Formula & Space group & Case & Theory & Remark & Result \\
\hline
AlYMg & P31m, trigonal & Sn-on-Al substitution (Sn_Al) (next to 3 Mg and 6 Y), substitution level 1/9 & revTPSS & - & mean density of states in a window of roughly ±0.4 eV centred on EF 0.446 states/eV per atom \\
marcasite-type osmium ditelluride & - & - & r²SCAN+rVV10 & doubtful: it includes the strain energy of another functional's geometry & formation energy -0.17 eV/atom \\
Fe₃CrV₄ & P4/mmm, tetragonal & - & r²SCAN & doubtful & mean density of states in a window of roughly ±0.4 eV centred on EF 0.800 states/eV per atom; degree of spin polarisation around EF 25.99 %; highest spin magnetic moment among all atomic sites 1.911 Bohr magnetons \\
Ni₂TiHfSi₂ & R3m, rhombohedral & - & MACE-MPA-0 (machine-learned potential) & - & formation energy -0.74 eV/atom \\
Sn₆AsTe₃S₂ (010) & C2/m, monoclinic & 6.4 Å thick layer & r²SCAN & - & mean NN distance 2.860 Å; film thickness t from the outermost nuclear positions 4.325 Å; minimum nearest-neighbour distance 2.686 Å \\
CdCuAgSiTe₄ & I4̄, tetragonal & Au-on-Cd substitution (Au_Cd), substitution level 1/5 & r²SCAN+D4 & - & substitution energy E_sub 1.12 eV \\
CaGe2O5 & Pbam & - & r²SCANh & - & calculated width of the largest electronic gap close to EF 4.797 eV; calculated occupied-unoccupied gap 4.797 eV \\
RuNb₂ & Fmmm, orthorhombic & - & MACE-MPA-0 (machine-learned potential) & - & V/N 16.6 Å³/atom \\